Simulation summary

PET-OMAD-S (machine-learned potential) gives the (010) facet of GeSiO4 (space group Cmmm) (d_slab = 6.1 Å) a surface energy of 0.9 J/m2.
DFT (PBEsol) predicts that the (010) facet of WThB4 (space group Cmmm) (d_slab = 14.4 Å) has a surface energy of 2.6 J/m2.
DFT (PBEsol) gives the (10-10) facet of MoTaN2 (space group P-3m1) (d_slab = 5.0 Å) a surface energy of 2.2 J/m2.
PBE+D3(BJ) gives the (101) facet of Ga2ZnS4 (space group I-42m) (d_slab = 9.3 Å) (remark: doubtful: it includes the strain energy of another functional's geometry) a surface energy of 0.8 J/m2.
DFT (PBE) predicts that the (111) surface of antifluorite Li2Te (space group Fm-3m) (7.4 Å film) (remark: doubtful: it includes the strain energy of another functional's geometry) has a surface energy of 0.2 J/m2.
MACE-MPA-0 (machine-learned potential) predicts that the (111) facet of L12 Fe3Ge (d_slab = 4.1 Å) has a surface energy of 1.5 J/m2.
DFT (PBEsol) predicts that the (11-20) facet of ZrLu2Ba (space group P-6m2) (d_slab = 3.5 Å) has a surface energy of 1.0 J/m2.
DFT (PBEsol) gives the (11-20) facet of Al5N2P2As (space group R3m) (d_slab = 7.1 Å) a surface energy of 0.4 J/m2.
DFT (PBEsol) predicts that the (110) facet of Pb4Pd (space group Ccce) (d_slab = 5.9 Å) has a surface energy of 0.4 J/m2.
DFT (PBEsol) predicts that the (0001) facet of β-Sn3N4 (space group P63/m) (d_slab = 8.6 Å) has a surface energy of 1.7 J/m2.
MACE-MPA-0 (machine-learned potential) predicts that the (11-20) facet of VZrC2 (space group R-3m) (d_slab = 6.2 Å) has a surface energy of 2.5 J/m2.
PW91 gives the (100) facet of NiFeLi2O4 (space group I-4m2) (d_slab = 3.9 Å) (remark: doubtful: it includes the strain energy of another functional's geometry) a surface energy of 0.5 J/m2.
DFT (PBE) predicts that the (11-20) facet of Al3BAs4 (space group R3m) (d_slab = 9.6 Å) (remark: doubtful: it includes the strain energy of another functional's geometry) has a surface energy of 0.6 J/m2.
PBEsol+D3 predicts that the (11-20) facet of GaInP2 (space group P3m1) (d_slab = 10.0 Å) (remark: doubtful: it includes the strain energy of another functional's geometry) has a surface energy of 0.8 J/m2.
EAM (force field) predicts that the (111) surface of L12 PtNi3 (space group Pm-3m) (6.3 Å film) has a surface energy of 2.2 J/m2.
PBE+D3 predicts that the (010) facet of Al2GaInSb4 (space group Cm) (d_slab = 4.4 Å) (remark: doubtful: it includes the strain energy of another functional's geometry) has a surface energy of 0.6 J/m2.